Task: estimate the PBEsol result for wurtzite Al0.75Sc0.25N with Hf on 4.17% of the cation sites and C on 4.17% of the anion sites (stress-free, one quasi-random Al34Sc12Hf2C2N46 cell) (remark: not checked against measurements).
Answer: a-axis length 3.263 Å and c-axis lattice parameter 4.963 Å

Q: What does PBE0-D3(BJ)/SMD//B3LYP-D4 give for the breaking of the Si-O bond in a cluster model of SiO₂, Si(OH)₃-OSi(OH)₃, on reaction with OH⁻ in the aqueous phase (6 further explicit waters, etchant at 1 mol/L, an alternative to the lowest path found, associative path) (remark: this method missed its lab check)?
A: The activation free energy at 25 °C (largest rise from the reactants or any earlier minimum) is 69.3 kJ/mol.

Q: What does HSE06 + transition-state theory with a kT/h prefactor give for an O dangling bond (backed by one Ge) near the interface of GeO2 on Ge(001) (5.0 Å into the amorphous GeO2 from interface 2, total charge 0, reaction: O-H + H′2 → O-H′ + HH′) (remark: one path at one site in one model; not checked against measurements)?
A: The log10 of the ZPE-corrected forward rate constant in s⁻¹ at 125 °C is -23.0, the log10 of the ZPE-corrected forward rate constant in s⁻¹ at 400 °C is -8.1, the base-10 logarithm of the reverse rate constant (s⁻¹) including zero-point energy at 125 °C is -23.0 and the base-10 logarithm of the reverse rate constant (s⁻¹) including zero-point energy at 400 °C is -8.1.

Q: What does PBEsol give for aluminum nitride (AlN) (No. 186) (wurtzite structure, in shear on (0001) along [1-100], other stresses relaxed)?
A: The true stress in shear at 21% strain is 17.4 GPa, the true stress in shear at 24.5% strain is 18.5 GPa, the true stress in shear at 28% strain is 18.9 GPa and the true stress in shear at 31.5% strain is 18.5 GPa.

Q: What does LAK on r2SCAN geometries give for an O atom (bonded to 1 In, 1 Ga and 3 Zn at 1.95 to 2.64 Å) in amorphous InGaZnO4 (defect-free, quenched sample 6) (remark: such values missed their lab check; a learned potential made the glass)?
A: The ¹⁷O quadrupolar coupling constant C_Q is -2.68 MHz.

Task: estimate the r2SCAN+rVV10 result for the reaction MoO2Cl2 → MoOCl2* + O* on Ru(0001), with a full layer of H in fcc hollows (1.01 nm² cell).
Answer: transition-state Bader charge of the reacting Ru atom 0.37 e, transition-state Bader charge of the reacting Mo atom 1.96 e and transition-state Bader charge of the reacting O atom -0.85 e

Task: estimate the one-shot HSE06 on r2SCAN+rVV10 orbitals and geometries result for an unsupported 6-cation-layer Hf₀.₅Zr₀.₅O₂ (001) slab cleaved from the tetragonal P42/nmc phase (indexed on a 3.6 × 3.6 × 5.2 Å cell, Hf and Zr in alternate planes, at -3% biaxial strain, bare) (remark: not checked against measurements; the k-mesh can miss a band edge).
Answer: bulk-referenced electron affinity (average of the two surfaces) 2.73 eV

Q: What does RPBE give for a 6-atom Ta cluster on Cu(100) (unreacted with the surface) (remark: the same calculation in r2SCAN+rVV10 missed its lab check; a larger cell may hold a lower, longer shape; rests on an intact structure that is metastable against reacting with the surface)?
A: The energy of the heaped or upright form less the flat-lying form is -0.06 eV.

Q: What does RPBE ΔSCF on r2SCAN+rVV10 geometries give for a surface W atom (bonded to 10 W, and to N and C of the adsorbate; 0.1 Å above the adsorbate-free surface's top heavy atom) beside intact adsorbed 1,2,4-triazole on clean W(110) surface (coverage 0.88 per nm²) (remark: its lab check passed, but had no case like this)?
A: The W 4f7/2 binding energy (referenced to the Fermi level, calibrated to one measured line) is 31.47 eV and the ΔBE(W 4f7/2) vs. the substrate peak is 0.08 eV.

Task: estimate the r2SCAN result for a Zn atom (neighbours O at 1.91, 1.93 and 2.04 Å; H at 1.70 Å; nearest metal Zn at 2.97 Å; 1.7 Å from the defect) at an O vacancy holding two H (charge +2; as one H on metal and a hydroxyl; the missing O was bonded to 3 In and 1 Zn; nearest metals Zn at 1.9 Å, In at 2.2 Å, In at 2.2 Å, In at 2.7 Å and Zn at 3.3 Å) in amorphous indium zinc oxide with an atomic In:Zn ratio of 1:1 (remark: such values missed their lab check; a learned potential made the glass; the structure isn't a minimum in HSE06).
Answer: ⁶⁷Zn quadrupole coupling constant (C_Q) 18.6 MHz and electric field gradient asymmetry parameter 0.28

Q: What does r2SCAN+rVV10 give for trimethyl(pyrrolidino)silane adsorbed on bare RuO2(110) (coverage 0.85 per nm², intact) (remark: the slab's magnetism is unchecked; the slab's magnetism is probably much exaggerated; at best metastable, as a reacted form is lower in r2SCAN+rVV10)?
A: The shortest interfacial N-Ru bond, adsorbate N to substrate Ru is 2.48 Å, the maximum change in Si–N bond length upon adsorption is 0.104 Å, the maximum change in C–N bond length upon adsorption is 0.056 Å and the maximum change in C–H bond length upon adsorption is -0.025 Å.

Task: estimate the rev-vdW-DF2//PBE0-D3(BJ) result for the gas-phase reaction WO2F2 → WO2F + F.
Answer: reaction enthalpy at 298 K 613.0 kJ/mol